Benchmark for ErNbO4 (C2/c)

Static dielectric constant. Calculations give 19.4 with r2SCAN meta-GGA. Measurements give 16.6 (ceramic, at microwave frequency).